According to CHGNet 0.3.0 (machine-learned potential), VGaF6 in R-3 has a lowest optical-branch frequency at the BZ center (negative for an imaginary mode) of 104.6 cm⁻¹. According to GGA-PBEsol, HfSeH2 in Pmn21 (+1% uniaxial strain along [100]) has a lowest optical-branch frequency at the BZ center (negative for an imaginary mode) of 95.99 cm⁻¹. According to PET-OMat-S (machine-learned potential), RuCo5 in P-62m, #189 has a lowest optical-branch frequency at the BZ center (negative for an imaginary mode) of 157.0 cm⁻¹. According to r²SCAN, Y2Sc2AlN5 in R-3m, #166 has a lowest optical-branch frequency at the BZ center (negative for an imaginary mode) of 92.60 cm⁻¹. At the GGA-PBEsol level, Zr2Al in I4/mcm, #140 shows a lowest optical-branch frequency at the BZ center (negative for an imaginary mode) of 86.70 cm⁻¹. According to PET-OMat-S (machine-learned potential), Ti3Co2Ni3 in P-62m, #189 has a lowest optical-branch frequency at the BZ center (negative for an imaginary mode) of 107.8 cm⁻¹. According to r²SCAN, cubic CaZrF6 in Fm-3m (+2.4% biaxial strain in the (001) plane, other dimensions held) has a lowest optical-branch frequency at the BZ center (negative for an imaginary mode) of 56.87 cm⁻¹, a one-third of the trace of the high-frequency dielectric tensor of 1.870, a n_avg (long-wavelength limit, mean over directions) of 1.367 and a birefringence n∥ − n⊥ relative to the optic axis of 0.000. According to DFT-LDA, CoGeSi in F-43m, #216 has a lowest optical-branch frequency at the BZ center (negative for an imaginary mode) of 245.6 cm⁻¹. At the HSE level, Os4Si3Ge in R3 shows a lowest optical-branch frequency at the BZ center (negative for an imaginary mode) of 132.8 cm⁻¹. At the DFT-LDA level, KLuO2 in P63/mmc shows a lowest optical-branch frequency at the BZ center (negative for an imaginary mode) of 44.90 cm⁻¹, a one-third of the trace of the high-frequency dielectric tensor of 3.804, a n_avg (long-wavelength limit, mean over directions) of 1.950 and a birefringence n∥ − n⊥ relative to the optic axis of -0.158. According to GGA-PBEsol, ordered GaSb0.25As0.75 in P-43m, #215 has a lowest optical-branch frequency at the BZ center (negative for an imaginary mode) of 67.62 cm⁻¹, a κl,avg (300 K) of 23.21 W/mK and an average κL at 300 K (isotopically pure) of 23.64 W/mK. According to r²SCAN, ZrNi2P2 in I4/mmm has a lowest optical-branch frequency at the BZ center (negative for an imaginary mode) of 150.2 cm⁻¹. According to PET-OMat-S (machine-learned potential), ordered Cd0.25Zn0.75S0.5Te0.5 in R3m, #160 has a lowest optical-branch frequency at the BZ center (negative for an imaginary mode) of 26.47 cm⁻¹. At the PET-OMAD-S (machine-learned potential) level, ordered AlP0.2Sb0.8 in R3m, #160 shows a lowest optical-branch frequency at the BZ center (negative for an imaginary mode) of 37.36 cm⁻¹, a κl,avg (300 K) of 20.70 W/mK, a 300 K lattice thermal conductivity (LTC) transverse to the c axis of 22.91 W/mK and an average κL at 300 K (isotopically pure) of 20.95 W/mK. According to GGA-PBEsol, CoGe in P6/mmm has a lowest optical-branch frequency at the BZ center (negative for an imaginary mode) of -132.2 cm⁻¹. At the r²SCAN level, SrSiO3 in Pm-3m, #221 (uniaxially strained by -1.6% along [110]) shows a lowest optical-branch frequency at the BZ center (negative for an imaginary mode) of 254.6 cm⁻¹, a κl,avg (300 K) of 17.54 W/mK and an average κL at 300 K (isotopically pure) of 17.65 W/mK.